Simulation summary

Within PBEsol on HSE06 geometries, In on Hf's site next to interstitial Li in monoclinic HfO2 (P21/c) (charge -1, spin 1/2, about C1 symmetry, nucleus: Hf with 7 O at 2.04 to 2.24 Å, 3.6 Å from the atom with the most spin) (remark: hardly checked against measurements for such a metal; this charge is never the stable one; the orbital term is left out, and may be large; the isotropic part lacks core polarization) is found to have an isotropic ¹⁷⁷Hf hyperfine coupling a of 8.52 MHz and an axial ¹⁷⁷Hf hyperfine coupling b (A∥ = a + 2b) of -0.34 MHz.